Compound	Symmetry	Theory	Remark	Formation enthalpy [eV atom⁻¹]
Ir2PbB2	I4/mmm	OFR2	-	0.0
V₃Ir₂	P4/mmm, #123	LAK	doubtful: it includes the strain energy of another functional's geometry	-0.5
Ru₃In₂B₂	Cmmm, #65	TM	-	-0.1
Ti₃Mo₅	Pbam, #55	OFR2	doubtful: it includes the strain energy of another functional's geometry	0.0
InSc₃N₄	Imm2, #44	DFT (r2SCAN)	-	-1.6
Hf₃Zr₂Se₇Te₃	P3m1, #156	HSE06+D3(BJ)	doubtful: it includes the strain energy of another functional's geometry	-1.4
MgHgSn2P4	I-4	DFT-PBEsol	-	-0.1
BePbPSb	Cc, #9	hybrid DFT (HSE06)	-	0.0
Ti2CoRuGe2	Pmc21	DFT (r2SCAN)	-	-0.6
Cu₂HgGeS₄	Ama2, #40	hybrid DFT (HSE06)	doubtful: it includes the strain energy of another functional's geometry	-0.3
IrNi₃SiGe	P6̄m2, #187	rSCAN	-	-0.3
Cd₄SSe₃	Amm2, #38	DFT-PBEsol	-	-0.6
Sr₂Mo₂NO₅	P4/mmm, #123	hybrid DFT (HSE06)	-	-2.1
Zn₅HgO₆	C2/m, #12	DFT-PBEsol	-	-1.1
In₂Ga₂AlSb₅	C222, #21	PET-OMat-S+D3(BJ) (machine-learned potential)	-	0.0
Mo₂Ni	I4/mcm, #140	DFT (LDA)	doubtful: it includes the strain energy of another functional's geometry	0.1